Simulation summary

formula & symmetry & case & functional & unit-cell edge length a [Å] & volumetric mass density [g/cm^3] & nearest-neighbor distance averaged over all atoms [Å] & shortest center-to-vertex distance in the Si coordination polyhedron [Å] & longest center-to-vertex distance in the Si coordination polyhedron [Å] & (V − V$_{0}$)/V$_{0}$ [%] \\
\hline
cubic GeNi$_{2}$Si & Fm$\bar{3}$m & at 12 GPa & r²SCAN & 5.623 & 8.148 & 2.435 & 2.435 & 2.435 & -5.854 \\